First-principles data

[r²SCAN+SOC] ZrOsAs in #157, neutral C interstitial (C_i), 27-atom cell, from the pure elements (remark: doubtful: it includes the strain energy of another functional's geometry): formation energy E_f = 1.01 eV